- AlBr2Cl [Amm2]: r²SCAN+rVV10 electron effective mass 0.65 m_e
- KV2SbO8 [C2/m]: DFT (r2SCAN) electron effective mass 2.70 m_e
- Rb2LiFeH6 [P-3m1]: DFT (r2SCAN) electron effective mass 5.80 m_e
- PbBiS2Br [P21/m]: r²SCAN+rVV10 electron effective mass 0.35 m_e